First-principles data

With optB88-vdW, we obtain for a (100)-oriented surface of Ba1 F1 Ga1 Sb1 (P4/nmm) (d_slab = 9.6 Å) an ionisation energy of 3.61 eV.

With HSEsol, we obtain for the (010) surface of In2Ga2BAs5 (Cm) (4.0 Å film) an ionisation energy of 5.69 eV.

Calculations on a (101)-oriented surface of Ac1 As1 O1 Zn1 (P4/nmm) (d_slab = 7.6 Å) with DFT-HSE06 yield an ionisation energy of 2.91 eV.

With mBEEF, we obtain for the (100) surface of SrIn2I4 (C2/m) (12.2 Å film) an ionisation energy of 6.10 eV.

With DFT-r2SCAN, we obtain for an atomically thin sheet of Pt3 Se4 Te2 (remark: doubtful) an ionisation energy of 5.20 eV.

With DFT-HSE06, we obtain for the (010) surface of HfVO4 (P2/c) (5.1 Å film) an ionisation energy of 6.98 eV.

Calculations on a (11-20)-oriented surface of F6 Mg2 Pb1 (P-31m) (d_slab = 10.6 Å) with DFT-PBEsol yield an ionisation energy of 7.67 eV.

Calculations on In_W in a sheet of ordered W0.5Mo0.5S0.5Se1.5 (1-in-6 replacement) with DFT-PBEsol (remark: doubtful) yield an ionisation energy of 5.27 eV.